formula, space group, system, functional, remark, calculated lowest direct bandgap [eV], experimental value
Ba₄Ti₂PtO₁₀, Cmce, +1% uniaxial strain along [010], HSE06, -, 3.731, -
Zn2SeTe, P3m1, -, PBE, -, 0.591, "ZnSe0.5Te0.5 (alloy, F-43m): band gap = 2.12 eV"
LaY₂ScO₆, Cm, on the lattice of LaY2LuO6, PBE, -, 3.412, -
SnGe₆SeTe₆, Cm, -, HSE06@PBE, -, 0.605, -
cubic Ag₂O, Pn-3m, "-1.5% biaxial strain in the (001) plane, other dimensions held", PBE+D3(BJ), doubtful: the gap is so narrow that the bands may be crossed or inverted, 0.090, unstrained Ag2O (Pn-3m): band gap = 1.46 eV
TaNbBi2O10, Pm, -, HSE06, -, 1.687, -
ordered AlSe₀.₅S₀.₅, R3m, +2.4% biaxial strain in the (0001) plane, PBE0, -, 3.401, -
B₃N₂P, Cm, -, GW (G₀W₀@PBE), -, 2.573, -
BaCa2F6, P-3m1, -, HSE03, -, 8.874, -
ordered Sc₀.₅Al₀.₅NO₄, C2, -, B3LYP, -, 6.147, -
LaBiAl₂O₆, Imm2, -, rSCAN, -, 3.729, -
CaMgBiF, P4/nmm, -, PBEsol, -, 0.822, -